DFT results

Calculations on intermetallic Ta₂Co in I4/mcm with DFT-r2SCAN (remark: without LO-TO splitting) yield a top optical phonon of 328 cm⁻¹.